DFT results

Compound, Space group, Case, Functional, Atomic volume [Å³/atom]
Ga4PAs2Sb, I-4, -2% uniaxial strain along [110], r²SCAN, 23.2
Cd₂Zn₃S₅, I-4m2, -, PBEsol, 21.3
Nb₇Au, P4/mmm, at 16 GPa, MACE-MPA-0 (machine-learned potential), 16.9
Zr₄Nb₃VW₄, P2/m, -, PET-OMAD-S (machine-learned potential), 18.4